Computed values

a free-standing (011) film of 8 cation layers cut from polar orthorhombic (Pca21) HfO2, polar axis c, with 2 H2O taken up on each face per 37 Å² cell by r²SCAN+rVV10 (remark: not checked against measurements) → total energy of the corresponding bulk phase relative to the bulk m-phase (P21/c) 44.8 meV per cation
a free-standing (111) film of 8 cation layers cut from polar orthorhombic (Pca21) Hf0.5Zr0.5O2, polar axis c, Hf and Zr in alternate planes, with 4 × (O replaced by 2 F) on each face per 45 Å² cell by one-shot HSE06 on r²SCAN+rVV10 orbitals and geometries (remark: not checked against measurements) → total energy of the corresponding bulk phase relative to the bulk m-phase (P21/c) 66.1 meV per cation, ionization energy shift with respect to the bare film (referenced to the bulk band edge, average of both faces) 1.90 eV
isolated slab with 2 metal-atom layers built from bulk non-polar Pbcn ZrO₂ in the (001) orientation, indexed on a 5.0 × 5.6 × 5.2 Å cell, bare by r²SCAN on r²SCAN+rVV10 geometries (remark: not checked against measurements) → total energy of the corresponding bulk phase relative to the bulk m-phase (P21/c) 125.9 meV per cation